Calculated properties

a-InGaZnO₄ (cooling rate 3 K/ps), In atom (neighbours O at 2.07, 2.13, 2.19, 2.22, 2.25 and 2.36 Å; nearest metal Ga at 3.17 Å; 2.63 Å from the defect) at interstitial H (charge +1; as a hydroxyl; nearest metals Zn at 2.4 Å, In at 2.6 Å, In at 2.7 Å, In at 2.8 Å and In at 2.8 Å) by r²SCAN (remark: not checked against measurements; a learned potential made the glass; without the cell's charged background, about 0.2 eV higher per unit of positive charge; with the core hole its sign may differ) => In 1s BE shift (initial state only) vs. mean In BE of the defect-free film -0.04 eV, initial-state In 1s core-level shift (CLS) from the same atom's binding energy in the pristine structure 0.22 eV
Al(CH₃)Br* fragmentation step giving AlBr* + CH₃* on an Mo(321) slab by optB88-vdW//rev-vdW-DF2 (remark: the same calculation in rev-vdW-DF2 missed its lab check; further bonds break past the saddle) => forward activation barrier from the adsorbed reactant 0.06 eV
second transition state in the aqueous cleavage of the Si-O bond of SiF3-OSi(NH2)3 (a cluster model of silicon oxynitride) by HF, 3 further explicit waters, etchant at 1 mol/L, associative path; at this point: 2 H transfers by ωB97M-V/SMD//B3LYP-D4 => bond order (Wiberg) of the Si–O linkage to the departing fragment 0.67, q_IAO(central Si) 2.03 e, leaving O atom charge (IAO) -1.02 e
SiH₃N(CH₃)₂/W(110) by rev-vdW-DF2 => nearest surface W distance from adsorbate N 2.30 Å, nearest surface W distance from adsorbate Si 2.56 Å, nearest surface W distance from adsorbate H 1.83 Å, carbon–nitrogen bond length in the adsorbate 1.48 Å, nitrogen–silicon bond length in the adsorbate 1.86 Å, largest Si-H bond length inside the adsorbate 1.73 Å
4H-silicon carbide, V_Si–Hᵢ pair, 4H polytype, charge -2, spin 1/2, on the quasi-cubic site of Si, about C1 symmetry, nucleus: C with 3 Si at 1.83 to 1.84 Å, with the most spin by r²SCAN on HSE06 geometries => N↑ − N↓ in the atom's Voronoi cell 0.656 electrons
a free-standing (-111) film of 6 cation layers cut from monoclinic (P21/c) HfO2, bare, doped with 1 N for O and 1 F for O per 44 Å² cell, dopants in the second cation layer by r²SCAN+rVV10 (remark: not checked against measurements) => mean number of cations bound to F 3, average F bond length 2.180 Å, average Bader charge on the fluorine atoms -0.79 e, mean number of cations bound to N 4, average N bond length 2.130 Å, average Bader charge on the nitrogen atoms -1.68 e
a-Hf₀.₅Zr₀.₅O₂ on a-SiO₂, model's 56 O atoms bonded to two Si in the amorphous SiO2 in a stack by PBEsol on HSE06 geometries (remark: atoms' shifts narrowly missed their lab check; one small model of the interface; includes this model's interface dipole) => site-averaged O 1s XPS binding energy shift from the mean peak position inside the amorphous Hf₀.₅Zr₀.₅O₂ (initial-state approximation) 0.08 eV, minimum initial-state ΔBE(O 1s) vs. mean line in the a-Hf₀.₅Zr₀.₅O₂ interior -0.29 eV, highest initial-state O 1s CLS from the average line in the interior of the amorphous Hf₀.₅Zr₀.₅O₂ 0.55 eV
a-InGaZnO (In:Ga:Zn = 1:1:4), O atom (bonded to 2 Ga and 2 Zn; 3.98 Å from the defect) at interstitial H (charge -1; as a hydroxyl; nearest metals Zn at 2.5 Å, In at 2.5 Å, Zn at 2.6 Å, Zn at 2.6 Å and In at 2.7 Å) by r²SCAN (remark: not checked against measurements; a learned potential made the glass; it may ionize in a larger cell; metals trap two of the electrons, and in HSE06 such forms are almost never as stable as charge +1; includes a lasting rearrangement of the glass; without the cell's charged background, about 0.2 eV higher per unit of positive charge; with the core hole its sign may differ) => O 1s BE shift (initial state only) vs. mean O BE of the defect-free film 0.12 eV, initial-state O 1s core-level shift (CLS) from the same atom's binding energy in the pristine structure -0.44 eV
third transition state in the aqueous cleavage of the Si-Si bond of SiH2(OH)-Si(OH)3 (a cluster model of silicon) by water, 3 further explicit waters, in pure water, associative path; at this point: 3 H transfers by ωB97M-V/SMD//B3LYP-D4 => q_IAO(central Si) 1.35 e, leaving Si atom charge (IAO) 1.12 e
tetragonal P42/nmc HfO₂ with Y substituting 6.25% of the cation sites and charge-compensating vacancies on 1.56% of the O sites, εxx = εyy = +3% referred to the polar phase's (001) plane, this phase's own lowest-energy orientation, one SQS realization, Hf₃₀Y₂O₆₃ by HSE06 on r²SCAN+rVV10 geometries (remark: not checked against measurements; the tetragonal cell is distorted, and is tetragonal only on average) => calculated electronic band gap (counting any defect levels) 6.13 eV
BN (boron nitride) [No. 216], Asᵢ by HSE (remark: the guest may have taken a host atom's site) => nearest-neighbour As–N distance, charge state +3 1.76 Å, nearest-neighbour As–N distance, charge state +1 1.77 Å, nearest-neighbour As–B distance, charge state 0 1.83 Å, nearest-neighbour As–B distance, charge state -1 1.83 Å
isolated neutral Ru–Ag atom pair, CM-frame energies, classical scattering off the repulsive wall of the lowest electronic state found by scalar-relativistic ωB97M-V (remark: not checked against measurements) => diffusion cross-section Q⁽¹⁾ at E = 100 eV 4.89 Å², diffusion cross-section Q⁽¹⁾ at E = 300 eV 3.14 Å², diffusion cross-section Q⁽¹⁾ at E = 1000 eV 1.82 Å², diffusion cross-section Q⁽¹⁾ at E = 3000 eV 1.01 Å²
dissociative attachment (e + SnF → Sn⁻ + F, gas phase) by B2GP-PLYP-D3(BJ)//ωB97X-D3(BJ) (remark: not checked against measurements) => thermochemical threshold at 0 K 3.78 eV
bare Al(110) following iodine adsorption, 8.9 × 10¹⁴ cm⁻² I added, 0.90 nm^2 surface supercell by r²SCAN+rVV10 (remark: a rebuilt layer, which a real surface needn't reach) => mean QTAIM (Bader) atomic charge in the starting surface, surface Al subsequently bonded to 1 added I -0.07 e, final-state mean Bader charge of surface aluminum bonded to 1 added I 0.36 e, average initial length of the Al–Al back bonds left unbroken by the modification, for surface Al atoms that bond to 1 added I 2.788 Å, dbb(Al–Al), mean over intact back bonds, after modification, surface Al bonded to 1 added I 2.780 Å
amorphous Si2N2O with 1.7 NH2, 3.4 OH and 3.4 NH per nm², etch step (*NH)2(*O)Si(OH) + HF(g) + H2O(g) → (*NH)(*O)SiF(OH) + *NH2 + H2O(g) (HF breaking the Si-N back bond, with H2O as the proton's relay), at the Si that starts bonded to O at 1.62, O at 1.66, N at 1.70 and N at 1.73 Å, whose 1.73 Å bond breaks, 1.18 nm² cell by r²SCAN+rVV10 (remark: not checked against measurements; one patch of a glass that a learned potential made; one site of one small amorphous model; the surface is metastable, as it has a lower form) => co-adsorption energy of the two reactant molecules (negative if bound) -1.45 eV, reaction energy from separated reactants to separated products at the most favorable site found -1.30 eV
NiAs-type CuSn, crystal structure from r2SCAN by GGA-PBEsol => mean Fermi velocity vF 12.3 ×10⁵ m/s
GaAs (gallium arsenide) [No. 216], ordered alloy with yttrium at a site fraction x = 1/8 on the gallium sublattice, neutral Ga₇YAs₈ supercell, space group F4̄3m, uniaxial tension along [111], all other stress components relaxed by r²SCAN => transverse strain ε⊥ orthogonal to [11̄0] and the load under an applied tensile strain of 1% -0.3 %, transverse strain ε⊥ orthogonal to [11̄0] and the load under an applied tensile strain of 2.5% -0.6 %, transverse strain ε⊥ orthogonal to [11̄0] and the load under an applied tensile strain of 5% -1.2 %, transverse strain ε⊥ orthogonal to [11̄0] and the load under an applied tensile strain of 7.5% -1.7 %, transverse strain ε⊥ orthogonal to [11̄0] and the load under an applied tensile strain of 10% -2.1 %, transverse strain ε⊥ orthogonal to [11̄0] and the load under an applied tensile strain of 12.5% -2.5 %
β-Si₃N₄(0001) surface with 6.0 NH₂/nm² and 6.0 NH/nm², reaction N-H* + Si(nPr)Cl3 → N-Si(nPr)Cl2* + HCl (first ligand exchange), periodic surface cell, 1.50 nm² by r²SCAN+rVV10 (remark: other bonds change too) => ZPE contribution to the overall reaction energy, with reactants and products both at infinite separation -0.12 eV
the reaction BBB* → B2* + B* on Ru(0001) by RPBE//rev-vdW-DF2 (remark: not checked against measurements) => reaction energy for separately adsorbed reactants and products 0.41 eV
clean Si(100)-p(2×2) with buckled dimers, Cl atom (bonded to Si; Cl-Si 2.26 Å) of intact adsorbed Si2Cl6, θ = 0.85 nm⁻² by r²SCAN+rVV10 (remark: at best metastable, as a reacted form is lower) => height relative to the topmost heavy atom of the surface before adsorption 1.0 Å
zinc-blende-type Ga₀.₇₅Sc₀.₂₅N alloyed with In at a cation fraction of 12.5%, zero external stress, random alloy modelled by one Ga₃₀Sc₁₂In₆N₄₈ SQS by r²SCAN (remark: not checked against measurements) => E − Ewz 50.3 meV per formula unit
cubic boron arsenide, Wᵢ by HSE (remark: a lower state may be missing; this method missed its lab check on levels) => emission bandwidth at room temperature for electron capture by a center of charge +1 0.20 eV
amorphous GaZnO_x (Ga/Zn = 5/1), Zn atom (neighbours O at 1.90, 1.90 and 2.11 Å; nearest metal Ga at 2.89 Å; 2.04 Å from the defect) at an O vacancy (charge +1; the missing O was bonded to 2 Ga and 1 Zn; nearest metals Ga at 1.8 Å, Zn at 2.0 Å, Ga at 2.7 Å, Ga at 3.2 Å and Ga at 3.7 Å) by r²SCAN (remark: a learned potential made the glass; this form is never the stable one in HSE06) => s-channel spin population in the atom's projector augmented-wave sphere 0.023 electrons, spin-up minus spin-down p occupancy of the atom's PAW sphere 0.028 electrons, d-orbital spin population in the atom's PAW sphere 0.007 electrons
Mo on W's site beside an adatom of H in free-standing monolayer 2H-WS2 by HSE (remark: such values missed their lab check) => acceptor ionization energy (0/1-) 2.07 eV, transition level ε(0/1-) measured down from the CBM 0.29 eV, absolute (0/-1) transition level (vacuum level = 0) -4.04 eV
tetragonal P42/nmc HfO₂ with Si substituting 6.25% of the cations, εxx = εyy = -1% referred to the polar phase's (001) plane, this phase's own lowest-energy orientation, one SQS realization, Hf₃₀Si₂O₆₄ by r²SCAN+rVV10 (remark: not checked against measurements; the tetragonal cell is distorted, and is tetragonal only on average) => calculated electronic band gap (counting any defect levels) 4.97 eV
Σ35 (513)[11-2] symmetric tilt grain boundary in rock-salt MgO by r²SCAN (remark: not checked against measurements) => separation work 2.26 J m⁻²
scission of the Si-N bond of Si(NH₂)₂F-NHSiH₃ (a Si3N4 model cluster) by NH₂O⁻ in aqueous solution, microsolvated by 3 extra waters, 1 mol/L etchant, associative route by r²SCAN-D4/SMD//B3LYP-D4 (remark: this method missed its lab check) => ΔG(separated reactants → adduct IM3) at 25 °C 2.0 kJ/mol, TS4 Gibbs energy ΔG referenced to the separate reactants at 25 °C (transfer of hydrogen) 20.7 kJ/mol, G_rel of the 4th intermediate (adduct, 25 °C, separated reactants as reference) 26.9 kJ/mol, ΔG of the product complex vs. separated reactants (25 °C) -36.8 kJ/mol
gas-phase ion-pair formation e⁻ + MoCl2(NCMe) → MoCl(NCMe)⁺ + Cl⁻ + e⁻, NCMe: acetonitrile by CCSD(T)//ωB97X-D3(BJ) (remark: not checked against measurements; some of this molecule's thresholds have a large triples correction) => thermochemical threshold at 0 K 7.55 eV
gas-phase dissociative ionization e⁻ + Ir(allyl)(CO) → Ir(allyl)⁺ + CO + 2 e⁻ by B2GP-PLYP-D3(BJ)//ωB97X-D3(BJ) (remark: not checked against measurements) => thermochemical threshold at 0 K 9.81 eV
wurtzite AlN with Mg on 12.5% of the cation sites and Hf on 12.5% of the cation sites, with the dopants filling whole columns along c, stress-free, Al36Mg6Hf6N48 cell by HSE (remark: the same calculation in r2SCAN+rVV10 missed its lab check) => electromechanical coupling coefficient k_t² 12.4 %
HF-assisted reaction of H2O with Si(OSiH₃)₂(OH)-F (a fluorinated SiO₂ model cluster) that breaks the Si-F bond in aqueous solution, microsolvated by 3 extra waters, 1 mol/L etchant, associative route by ωB97M-V/C-PCM//B3LYP-D4 (remark: this method missed its lab check) => free energy of the pre-reaction complex with respect to the isolated reactants at 25 °C 29.7 kJ/mol, ΔG_TS1 relative to the sum of the isolated reactants (Si–O bond making, T = 25 °C) 55.4 kJ/mol, free energy of intermediate 1 (adduct) at 25 °C with respect to the separated reactants 44.1 kJ/mol, Gibbs energy ΔG of the 2nd intermediate (addition complex) relative to the infinitely separated reactants at 25 °C 71.5 kJ/mol, free energy of the third transition state (Si-F bond breaking with hydrogen transfer) with respect to the isolated reactants at 25 °C 87.9 kJ/mol, ΔG of the product complex vs. separated reactants (25 °C) 39.4 kJ/mol
hydrogenated amorphous silicon nitride (SiN:H) with 20% H (modelled as Si44N62H26), reaction Si-N + NH3 → Si-NH2 + H-N of one molecule with one Si-N bond, mean over 3 typical bonds by rev-vdW-DF2 on r²SCAN+rVV10 geometries (remark: barely checked against measurements; the glass is a bond-switching model; probably about 0.2 eV too low, to judge by coupled cluster on molecules; at some sites the attacked bond doesn't fully break) => energy of the activated complex relative to the free gas and the bare glass 3.35 eV, barrier to reaction from the molecule's energetically most favourable state beside the bond 3.05 eV